DFT results

Formula, Symmetry, Case, Theory, Work function Φ [eV]
tetragonal Mg4PdAl (100), No. 97, film thickness 10.1 Å, r²SCAN+rVV10, 3.7
tetragonal HfFeGe (001), No. 139, film thickness 19.7 Å, PBEsol, 3.4
Pt8Sn, I4/mmm, "(001) surface, 5.9 Å film", PBEsol, 5.5
CoPd2, C2/m, "(100) surface, 9.7 Å film", r2SCAN, 4.6